Calculated properties

Calculations on Fe4Co3Pd in I4/mmm with r2SCAN yield a density of states within about 0.2 eV of the Fermi energy of 0.508 states/eV per atom, a spin polarisation of the electronic states near the Fermi level of -49.60 % and a largest on-site spin moment of 3.002 μ_B.
Calculations on monoclinic Cu2GeS3 in Cc (+3.38% shear strain between [001] and [010]) with SevenNet-0 (machine-learned potential) yield a strain energy per atom of 1.496 meV per atom and a shear stress of 0.756 GPa.
Calculations on Cu4Al in R-3m, rhombohedral with WC yield a density of states within about 0.2 eV of the Fermi energy of 0.314 states/eV per atom.
Calculations on PbSi6CGe6 in Cm, monoclinic with r2SCAN yield an average volume per atom of 20.4 Å³/atom.
With PET-OMAD-S (machine-learned potential), we obtain for CaSnSb2 in I-42d (remark: doubtful: the cell is unstable against strain in DFT) a bulk modulus B of 35 GPa.
With rev-vdW-DF2, we obtain for TeAsBr in P21/m, monoclinic an electron band mass of 0.29 mₑ.
With HSE06, we obtain for HfMn2Ni9 in P4/mmm, tetragonal (uniaxial strain ∥ [100]: -0.75%) a calculated electronic band gap of 0.00 eV.
With LDA, we obtain for Sc6AsN5 in P31m, trigonal (+1% (0001) biaxial strain) (remark: doubtful: it relaxed to a cell whose proportions differ from the given one's by over 8%) a strain energy per atom of 0.454 meV per atom and a direction-averaged in-plane stress σip (positive for tension) of 0.565 GPa.
Calculations on TaPt3 in Pm-3m, cubic with WC yield a formation energy per atom of -0.54 eV atom⁻¹.
With PET-OMat-S (machine-learned potential), we obtain for CoAg7 in Fm-3m (remark: not the ground state) a longitudinal wave velocity of the polycrystalline aggregate of 3.527 km/s, a vt (polycrystal) of 1.570 km/s and an elastic Debye temperature θD of 204.9 K.
Calculations on Y2ZrN3 in P-3m1, trigonal with HSEsol yield a calculated electronic band gap of 0.00 eV.
With PET-OMat-S (machine-learned potential), we obtain for Li2NbVS4 in P-6m2, hexagonal a lowest optical phonon frequency at Γ (imaginary shown as negative) of 62.54 cm-1.